Simulation summary

When an unsupported ultrathin film of alpha-phase Al2O3 (corundum, R-3c) consisting of 7 cation layers parallel to (0001) (indexed on a 4.8 × 4.8 × 13.0 Å cell, 2×2 cell, bare, doped with 2 Ca for Al and 1 O vacancy per 78 Å² cell, dopants in the second cation layer) is calculated with r2SCAN+rVV10 (remark: this method missed its lab check; includes a lasting rearrangement of the host with the dopants in the middle), the Ca segregation energy relative to the film center, negative when favorable is -0.796 eV per Ca.

We ran one-shot HSE06 on r2SCAN+rVV10 orbitals and geometries on a free-standing (100) film of 6 cation layers cut from polar orthorhombic (Pca21) HfO2 (polar axis c, 1×2 cell, bare, doped with 1 Ca for Hf and 1 O vacancy per 51 Å² cell, dopants in the outermost cation layer) (remark: the same calculation in r2SCAN+rVV10 missed its lab check; the doped film is only metastable; the doped film is only metastable with the dopants in the middle; includes a rearrangement of a face with the dopants in the middle) and found that its Ca segregation energy relative to the film center, negative when favorable is -1.314 eV per Ca.

When a freestanding (-111)-oriented monoclinic ZrO2 (P21/c) thin film with a thickness of 6 cation layers (bare, doped with 1 Ca for Zr and 1 O vacancy per 44 Å² cell, dopants in the outermost cation layer) is calculated with PBEsol on r2SCAN+rVV10 geometries (remark: the same calculation in r2SCAN+rVV10 missed its lab check), the Ca segregation energy relative to the film center, negative when favorable is -1.933 eV per Ca.